DFT results

Crystal	Symmetry	System	Method	Remark	Result
amorphous 1:1:2 indium-gallium-zinc oxide	-	Zn atom (neighbours O at 1.90, 1.94, 1.98 and 2.07 Å; nearest metal Zn at 2.92 Å), quenched structure 2, no defects	LAK ΔSCF on r²SCAN geometries	not checked against measurements; a learned potential made the glass	XPS chemical shift ΔE_b of the Zn 2p level relative to its mean in the defect-free film -0.54 eV
tetragonal diplatinum silicide	I4/mmm, #139	-	DFT (PBEsol)	not checked against measurements	a-axis Drude plasma energy squared 36.6 eV²; cc component of the squared intraband plasma frequency, (ħω_p,cc)² 84.9 eV²
tetragonal (P42/nmc) HfO2 with Ca on 6.25% of the cation sites and compensating vacancies on 3.12% of the O sites	-	stress-free, one quasi-random Hf30Ca2O62 cell	r²SCAN+rVV10	this method missed its lab check; the tetragonal cell is distorted, and is tetragonal only on average	ΔE relative to the polar Pca2_1 phase -10.1 meV per formula unit
MoCl5 over Mo(110) half covered by a (2×1) O adlayer in threefold hollows	-	coverage 0.89 per nm², reacted: split into MoCl4 (on Mo and O) and Cl (on Mo), 1 Mo-Cl bond opened	vdW-DF2	not checked against measurements; other products may be lower	reaction energy for chemisorption from the gas, with reaction at the surface (negative = exothermic) -2.90 eV